First-principles data

* CaS(100)/Na<sub>2</sub>O(111) heterointerface: r2SCAN+rVV10 with HSE06 band edges valence band offset ΔE<sub>v</sub> (positive if lower in Na<sub>2</sub>O) 0.463 eV, conduction band offset ΔE<sub>c</sub> (positive if lower in Na<sub>2</sub>O) 0.266 eV
* ZrGeO<sub>4</sub>(001)/BaSe(100) heterointerface: r2SCAN+rVV10 with HSE06 band edges valence band offset ΔE<sub>v</sub> (positive if lower in BaSe) -2.84 eV, conduction band offset ΔE<sub>c</sub> (positive if lower in BaSe) 0.314 eV
* P42/nmc HfO2(100) on P-4m2 AlGaAs2(100) [zincblende (110)], fit 2: r2SCAN+rVV10 with HSE06 band edges valence band offset ΔE<sub>v</sub> (positive if lower in AlGaAs<sub>2</sub>) -4.18 eV, conduction band offset ΔE<sub>c</sub> (positive if lower in AlGaAs<sub>2</sub>) 0.371 eV
* MgTe(10-10)/MgGeO<sub>3</sub>(110) heterointerface: r2SCAN+rVV10 with HSE06 band edges valence band offset ΔE<sub>v</sub> (positive if lower in MgGeO<sub>3</sub>) 3.00 eV, conduction band offset ΔE<sub>c</sub> (positive if lower in MgGeO<sub>3</sub>) 1.53 eV
* I41/a SrWO4(001) on Fm-3m LiBr(100): r2SCAN+rVV10 with HSE06 band edges valence band offset ΔE<sub>v</sub> (positive if lower in LiBr) -1.51 eV, conduction band offset ΔE<sub>c</sub> (positive if lower in LiBr) -1.69 eV
* BaSnO<sub>3</sub>(100)/Ca<sub>4</sub>As<sub>2</sub>O(001) heterointerface: r2SCAN+rVV10 with HSE06 band edges valence band offset ΔE<sub>v</sub> (positive if lower in Ca<sub>4</sub>As<sub>2</sub>O) -3.05 eV, conduction band offset ΔE<sub>c</sub> (positive if lower in Ca<sub>4</sub>As<sub>2</sub>O) -2.32 eV
* CuGaO<sub>2</sub>(01-12)/InAs(110) heterointerface: r2SCAN+rVV10 with HSE06 band edges valence band offset ΔE<sub>v</sub> (positive if lower in InAs) -0.708 eV, conduction band offset ΔE<sub>c</sub> (positive if lower in InAs) 1.44 eV
* KBr(110)/Ge(110) heterointerface, lattice match 2: r2SCAN+rVV10 with HSE06 band edges valence band offset ΔE<sub>v</sub> (positive if lower in Ge) -3.69 eV, conduction band offset ΔE<sub>c</sub> (positive if lower in Ge) 1.15 eV